Simulation summary

## FePd8Ni2 (C2/m)
EAM (force field) results
average volume per atom: 13.9 Å^3/atom

## half-Heusler ZrPdGe (F-43m), (110) surface, 8.6 Å film
mTASK results
computed energy band gap: 0.30 eV

## GaAl2PAs2 (Immm), (001) face, 5.7 Å thick film
r2SCAN+D3(BJ) results
near-Fermi-level density of states (DOS, window half-width ≈ 0.2 eV): 0.454 states/eV per atom

## FeCoPt2 (Cm)
EAM (force field) results
minimum optical phonon frequency ω_min at the Γ point (imaginary modes negative): 80.22 cm^-1

## K2NaNbSe4 (I-42m), (100) face, 8.0 Å thick film
DFT-HSE06 results
remark: doubtful: the cells may differ in a second way, such as a distortion that only some of them made, so their differences needn't come from the stated change
computed direct gap Eg,dir: 2.627 eV

## Zr2Co2Al (Immm), (100) face, 6.0 Å thick film
DFT (LDA) results
work function: 4.50 eV

## Hg2ZnSTe2 (P3m1), point defect Li_Hg (next to 4 Te), 1-in-8 replacement
DFT-PBEsol results
remark: doubtful: the moment doesn't fit the electron count, so bands are partly filled on this k-mesh
M_tot per cell: 0.589 Bohr magnetons
highest spin moment of any atom: 0.085 Bohr magnetons

## RhPtNiAl3 (P4mm), neutral point defect V_Rh, 24-atom supercell, elemental reference states
DFT-r2SCAN results
remark: doubtful
formation energy: 2.28 eV